First-principles data

NaClF5 (Cmcm, #63) by r²SCAN -> interband imaginary permittivity ε″ at 3 eV 0.36, interband imaginary permittivity ε″ at 5 eV 4.6
La2Zn3 (Fdd2, #43) by r²SCAN -> interband imaginary permittivity ε″ at 0.5 eV 96, interband imaginary permittivity ε″ at 0.75 eV 74, interband imaginary permittivity ε″ at 1 eV 52, interband imaginary permittivity ε″ at 1.25 eV 42, interband imaginary permittivity ε″ at 1.5 eV 29, interband imaginary permittivity ε″ at 2 eV 20
BaPdCuAl (R3m, #160) by r²SCAN -> interband imaginary permittivity ε″ at 0.5 eV 36, interband imaginary permittivity ε″ at 0.75 eV 18, interband imaginary permittivity ε″ at 1 eV 20, interband imaginary permittivity ε″ at 1.25 eV 13, interband imaginary permittivity ε″ at 1.5 eV 10, interband imaginary permittivity ε″ at 2 eV 8.0
Pd5CuP (P4/mmm) by r²SCAN -> interband imaginary permittivity ε″ at 3 eV 13, interband imaginary permittivity ε″ at 5 eV 5.1
CaAg6Ga6 (Immm, #71) by r²SCAN -> interband imaginary permittivity ε″ at 3 eV 9.7, interband imaginary permittivity ε″ at 5 eV 4.0
WMo2Cr (P4mm, #99) by r²SCAN -> interband imaginary permittivity ε″ at 0.5 eV 47, interband imaginary permittivity ε″ at 0.75 eV 88, interband imaginary permittivity ε″ at 1 eV 50, interband imaginary permittivity ε″ at 1.25 eV 35, interband imaginary permittivity ε″ at 1.5 eV 30, interband imaginary permittivity ε″ at 2 eV 31
V16SiC4 (C2/m, #12) by r²SCAN -> interband imaginary permittivity ε″ at 0.5 eV 89, interband imaginary permittivity ε″ at 0.75 eV 63, interband imaginary permittivity ε″ at 1 eV 49, interband imaginary permittivity ε″ at 1.25 eV 41, interband imaginary permittivity ε″ at 1.5 eV 35, interband imaginary permittivity ε″ at 2 eV 27
Ti2PdSn (I4/mmm) by r²SCAN -> interband imaginary permittivity ε″ at 3 eV 12, interband imaginary permittivity ε″ at 5 eV 12
Mg7Ga2Al2 (P-1) by r²SCAN -> interband imaginary permittivity ε″ at 0.5 eV 96, interband imaginary permittivity ε″ at 0.75 eV 73, interband imaginary permittivity ε″ at 1 eV 62, interband imaginary permittivity ε″ at 1.25 eV 55, interband imaginary permittivity ε″ at 1.5 eV 51, interband imaginary permittivity ε″ at 2 eV 30
Co2TaAl (P4/mmm, #123) by r²SCAN -> interband imaginary permittivity ε″ at 0.5 eV 28, interband imaginary permittivity ε″ at 0.75 eV 20, interband imaginary permittivity ε″ at 1 eV 15, interband imaginary permittivity ε″ at 1.25 eV 12, interband imaginary permittivity ε″ at 1.5 eV 15, interband imaginary permittivity ε″ at 2 eV 16
HfZrB4 (Pmmm) by r²SCAN -> interband imaginary permittivity ε″ at 0.5 eV 18, interband imaginary permittivity ε″ at 0.75 eV 23, interband imaginary permittivity ε″ at 1 eV 26, interband imaginary permittivity ε″ at 1.25 eV 27, interband imaginary permittivity ε″ at 1.5 eV 26, interband imaginary permittivity ε″ at 2 eV 21
TlTe (I4/mcm) by r²SCAN+rVV10 -> interband imaginary permittivity ε″ at 0.5 eV 23, interband imaginary permittivity ε″ at 0.75 eV 16, interband imaginary permittivity ε″ at 1 eV 7.9, interband imaginary permittivity ε″ at 1.25 eV 11, interband imaginary permittivity ε″ at 1.5 eV 19, interband imaginary permittivity ε″ at 2 eV 20